Calculated properties

## Pb3HgTe4 [R3m], on the lattice of Cd3HgTe4
AM05 results
calculated band gap: 0.00 eV

## SnPb2SSeTe [Amm2]
HSE06 results
average volume per atom: 30.0 Å³ per atom

## trigonal dilithium hexafluorozirconate
PET-MAD-S 1.6+D3(BJ) (machine-learned potential) results
Tr(κ<sub>L</sub>)/3 at 300 K: 4.179 W/m·K
lattice thermal conductivity κ<sub>⊥</sub> (normal to c) at 300 K: 3.857 W/m·K
phonon thermal conductivity along the c-axis at 300 K: 4.825 W/m·K
average κ<sub>L</sub> at 300 K (isotopically pure): 4.200 W/m·K

## rhombohedral CuAgBa<sub>2</sub> [R3m], (11-20) plane strained biaxially by -1%
LDA results
calculated band gap: 0.00 eV

## orthorhombic InCu<sub>2</sub>Ca<sub>2</sub> [Immm], using the Ba<sub>2</sub>Cu<sub>2</sub>In cell parameters
r²SCAN results
DOS near E<sub>F</sub> (about ±0.2 eV): 0.438 states/eV per atom

## trigonal RhSrLiF<sub>6</sub> [P312]
r²SCAN results
formation enthalpy: -2.94 eV/atom

## rhombohedral Pd<sub>3</sub>Ca<sub>2</sub>Sb [R-3m]
PBEsol results
electrical resistivity at 300 K: 14.9 μΩ cm

## orthorhombic ordered W<sub>0.5</sub>Mo<sub>0.5</sub>Ru [Cmmm], using the WMoPt<sub>2</sub> cell parameters
PBEsol results
DOS near E<sub>F</sub> (about ±0.2 eV): 1.196 states/eV per atom
average electron speed at the Fermi level: 4.452 10⁵ m/s
free-carrier plasma energy averaged over all directions: 8.598 eV
orientationally averaged ρλ figure of merit: 4.360 10⁻¹⁶ Ω m²

## PtPd2In [P4/mmm]
rev-vdW-DF2 results
bulk modulus: 173 GPa

## rock-salt baria [Fm-3m]
PBEsol results
remark: doubtful: two programs disagree under PBEsol
linear CTE α<sub>avg</sub> (300 K): 15.11 10⁻⁶/K
measured: linear thermal expansion coefficient 17.8 10⁻⁶/K (mean)

## monoclinic CuAuRb<sub>2</sub>Se<sub>2</sub> [C2/m]
PET-OMAD-S (machine-learned potential) results
formation enthalpy: -0.67 eV/atom

## monoclinic silicon(IV) oxide (SiO<sub>2</sub>) [P2<sub>1</sub>], at 8 GPa
WC results
calculated band gap: 5.88 eV
measured: SiO2 (quartz, P3121) at ambient pressure: band gap 9.0 eV (approximate)

## tetragonal Cd<sub>2</sub>Cs<sub>2</sub>F<sub>4</sub>BrCl [I4mm]
r2SCAN+D4 results
remark: doubtful
direction-averaged hole mass m<sub>h</sub> (harmonic mean): 3.285 m₀

## orthorhombic Cu<sub>2</sub>Si [Cmcm]
N12 results
average volume per atom: 12.1 Å³ per atom

## Li3Ti3Ir3SnSi2 [Imm2], +1.5% biaxial strain in the (100) plane
r²SCAN results
average volume per atom: 14.2 Å³ per atom

## orthorhombic Al<sub>2</sub>Rh<sub>4</sub>NbTi [Pmm2]
SevenNet-l3i5 (machine-learned potential) results
Voigt–Reuss–Hill shear modulus: 47.90 GPa
VRH Young's modulus: 131.1 GPa
Poisson's ratio (Voigt–Reuss–Hill average): 0.369
v<sub>L</sub> (polycrystal): 5.244 km/s
shear sound speed (polycrystalline): 2.391 km/s
Debye temperature (elastic): 325.2 K

## rhombohedral ZnSrBaSi [R3m], using the BaSrZnAl cell parameters
HSE06 results
calculated band gap: 0.00 eV

## orthorhombic Al<sub>3</sub>Zn<sub>3</sub>Cu<sub>3</sub>NiCo<sub>2</sub> [Cmm2]
r²SCAN results
net spin moment: 0.18 μB/atom

## trigonal SnZr<sub>2</sub>S<sub>2</sub>Se<sub>4</sub> [P3m1]
rev-vdW-DF2 results
remark: doubtful: the gap is so narrow that the bands may be inverted
average electron effective mass: 0.44 m₀

## Ca3AsBrCl2 [P4/mmm]
PBEsol results
Debye temperature (elastic): 322.8 K

## hexagonal Mn<sub>3</sub>Ir<sub>3</sub>CrV [P-6m2], -2% [11-20] uniaxial strain
HISS results
remark: doubtful: the cells may differ in a second way, such as a distortion that only some of them made, so their differences needn't come from the stated change
average volume per atom: 12.3 Å³ per atom

## NiPtBr6 [R-3]
r²SCAN results
remark: not the ground state
net spin moment: 0.25 μB/atom

## MgZn3O4 [P3m1], +1.5% uniaxial strain along [0001]
rigid-ion Morse (force field) results
strain energy per atom: 0.750 meV/atom
uniaxial stress σ (positive in tension): 1.425 GPa

## trigonal SnLiRbCl<sub>6</sub> [P312], (0001) plane strained biaxially by +0.8%
HSE06 results
calculated minimum direct band gap: 4.505 eV
strain energy per atom: 0.327 meV/atom
mean in-plane stress σ<sub>∥</sub> (positive = tensile): 0.212 GPa